Simulation summary

| crystal | functional | remark | activation energy from the adsorbed reactant [eV] | apparent activation energy relative to the gas-phase reactant [eV] |
|---|---|---|---|---|
| cleavage of cyclo[CH(SiI3)CHCHCHCH]* to give C5H5* and SiI3* over Si-terminated IrSi(011) (unit cell with b < a < c) | r2SCAN+rVV10//rev-vdW-DF2 | the same calculation in rev-vdW-DF2 missed its lab check | 1.39 | -0.96 |